First-principles data

GGA-PBEsol predicts that hexagonal CuZnAs (space group P6₃mc) has a C33 of 99.65 GPa, a C44 of 17.27 GPa, a ν_H of 0.344, a polycrystalline longitudinal sound velocity of 4.302 km s⁻¹, a v_t (polycrystal) of 2.099 km s⁻¹ and a Debye characteristic temperature from elastic data of 270.6 K.

GGA-PBEsol predicts that hexagonal CaYPt₄In₂ (space group P-6m2) has a C33 of 163.9 GPa, a C44 of 43.27 GPa, a ν_H of 0.350, a polycrystalline longitudinal sound velocity of 3.825 km s⁻¹, a v_t (polycrystal) of 1.836 km s⁻¹ and a Debye characteristic temperature from elastic data of 227.1 K.

r2SCAN meta-GGA gives hexagonal MnAl₆Si₂ (space group P-62m) a C33 of 128.1 GPa, a C44 of 68.72 GPa, a ν_H of 0.252, a polycrystalline longitudinal sound velocity of 7.470 km s⁻¹, a v_t (polycrystal) of 4.300 km s⁻¹ and a Debye characteristic temperature from elastic data of 574.9 K.

GGA-PBEsol predicts that rhombohedral Zr₃N (space group R-3c) has a C33 of 234.8 GPa, a C44 of 75.00 GPa, a ν_H of 0.290, a polycrystalline longitudinal sound velocity of 5.887 km s⁻¹, a v_t (polycrystal) of 3.200 km s⁻¹ and a Debye characteristic temperature from elastic data of 408.1 K.

GGA-PBEsol predicts that V4In2CN (space group P-3m1) has a C33 of 290.3 GPa, a C44 of 107.8 GPa, a ν_H of 0.252, a polycrystalline longitudinal sound velocity of 6.414 km s⁻¹, a v_t (polycrystal) of 3.696 km s⁻¹ and a Debye characteristic temperature from elastic data of 521.3 K.

GGA-PBEsol gives Al5P2AsSb2 (space group R3m) a C33 of 134.1 GPa, a C44 of 30.43 GPa, a ν_H of 0.274, an empirically estimated Vickers hardness of 5.381 GPa, a polycrystalline longitudinal sound velocity of 5.702 km s⁻¹ and a v_t (polycrystal) of 3.180 km s⁻¹.

GGA-PBEsol gives rhombohedral Ag₄Co₃IrTe₈ (space group R-3m) a C33 of 193.4 GPa, a C44 of 4.89 GPa, a frequency of the highest optical mode at Γ in the computed cell of 260.9 cm^-1 and a ν_H of 0.402.